First-principles data

Task: estimate the SevenNet-0 (machine-learned potential) result for GaAlSb2 (gallium aluminum antimonide) [P-4m2, No. 115].
Answer: mean atomic volume 30.2 Å³/atom